Computed values

[PBE0-D3(BJ)/SMD//B3LYP-D4] attack of aqueous HF2⁻ that breaks the Si–Si bond of the Si cluster model SiF3-SiF3, 3 additional explicit water molecules, 1 M etchant, associative mechanism (remark: this method missed its lab check; no saddle was found, so a constrained structure stands in for it): Gibbs free energy change at 25 °C from the separated reactants to transition state 1 (Si-F bond-forming step) = -6.7 kJ/mol
[HSE06 hybrid DFT] monoclinic zirconium oxide [No. 14], hafnium substituting for zirconium (HfZr): d_min(Hf–O), q = 0 = 2.06 angstrom, displacement of Hf from the lattice site in charge state 0 = 0.01 angstrom
[rev-vdW-DF2] Co(iPr-amd)2 adsorbed on Si-terminated CoSi2(111) precovered with 6.1 H per nm², 1.49 nm² cell, iPr-amd: N,N'-diisopropylacetamidinate: closest Co(ads)–Si(surf) contact = 2.34 angstrom, shortest cobalt-cobalt bond from adsorbate to surface = 2.46 angstrom, closest N(ads)–Si(surf) contact = 1.89 angstrom, r_max(C–C), adsorbate-internal bonds = 1.54 angstrom, d_max(C-N) within the adsorbate = 1.50 angstrom, d_max(Co-N) within the adsorbate = 2.23 angstrom
[HSE06 hybrid DFT] cubic diamond (carbon), molybdenum at a substitutional site (MoC), q = +2, with off-site relaxation of the molybdenum atom (remark: from a small supercell, whose images affect the defect strongly): molybdenum–carbon separation (3 closest C atoms neighbouring Mo or its initial position) = 1.80 angstrom, longitudinal force constant between Mo and each of the 3 nearest C atoms neighboring it or its starting site = 37.0 eV/Å², 4th shortest Mo···C contact distance among C atoms adjacent to Mo or to its initial position = 2.10 angstrom, Mo–C stretching force constant for the 4th nearest C among the neighbors of Mo and of its initial site = 11.1 eV/Å²